Simulation summary

Crystal, Space group, Case, Method, Remark, Result
Ge2PdPt3 (010) surface, Pmc2_1, 15.2 Å thin film, r²SCAN, -, D(E) averaged from about 0.2 eV below to about 0.2 eV above EF 0.268 states/eV per atom
Cu4La3Pt2, -, "(001)-oriented film, ~8 Å slab cut parallel to the {10-11} planes of the hexagonal parent structure", vdW-DF, -, D(E) averaged from about 0.2 eV below to about 0.2 eV above EF 0.695 states/eV per atom
Pd5V (100) surface, Cmmm, 5.8 Å thin film, GGA-PBEsol, -, D(E) averaged from about 0.2 eV below to about 0.2 eV above EF 1.074 states/eV per atom; maximum local spin moment 1.271 μ_B
AlCu2Pt (010) surface, C2/m, 5.5 Å thin film, GGA-PBEsol, -, D(E) averaged from about 0.2 eV below to about 0.2 eV above EF 0.474 states/eV per atom
PtSn4-type IrSn4 (010) surface, -, 5.7 Å thin film, r²SCAN+SOC, doubtful, D(E) averaged from about 0.2 eV below to about 0.2 eV above EF 0.573 states/eV per atom
HgPd (001) surface, P2_13, 5.2 Å thin film, r²SCAN+D3(BJ)-ATM+SOC, doubtful, D(E) averaged from about 0.2 eV below to about 0.2 eV above EF 0.360 states/eV per atom
CoTe2 (100) surface, C2/m, 9.6 Å thin film, r²SCAN+rVV10, -, D(E) averaged from about 0.2 eV below to about 0.2 eV above EF 0.591 states/eV per atom
C3Hf3N2Nb2 (001) surface, I4/mmm, 11.3 Å thin film, GGA-PBEsol, -, D(E) averaged from about 0.2 eV below to about 0.2 eV above EF 0.343 states/eV per atom
Si2TiW, Pmn2_1, -, rev-vdW-DF2, -, D(E) averaged from about 0.2 eV below to about 0.2 eV above EF 0.475 states/eV per atom
N5TiVZr3 (010) surface, Imm2, 8.9 Å thin film, HSE06, not the ground state, D(E) averaged from about 0.2 eV below to about 0.2 eV above EF 0.141 states/eV per atom; maximum local spin moment 2.147 μ_B
Ba6InMg2 (110) surface, Fmmm, 11.2 Å thin film, GGA-PBEsol, -, D(E) averaged from about 0.2 eV below to about 0.2 eV above EF 1.136 states/eV per atom
CoSiSr (100) surface, P4/nmm, 5.8 Å thin film, r²SCAN, -, D(E) averaged from about 0.2 eV below to about 0.2 eV above EF 0.734 states/eV per atom